Computed values

Li2IrGa (F-43m) by PBEsol → phonon-limited temperature coefficient of resistivity α (300 K) 0.38 % per K
ZrCuSiP (P4/nmm) by PBEsol → phonon-limited temperature coefficient of resistivity α (300 K) 0.42 % per K
Th4PdZn intermetallic (I422) by PBEsol → phonon-limited temperature coefficient of resistivity α (300 K) 0.34 % per K
lithium nickel silicide LiNi2Si (Fm-3m) by PBEsol → phonon-limited temperature coefficient of resistivity α (300 K) 0.38 % per K
strontium palladium silicide SrPd2Si2 (I4/mmm) by PBEsol → phonon-limited temperature coefficient of resistivity α (300 K) 0.36 % per K
lithium gold germanide Li2AuGe (F-43m) by PBEsol → phonon-limited temperature coefficient of resistivity α (300 K) 0.36 % per K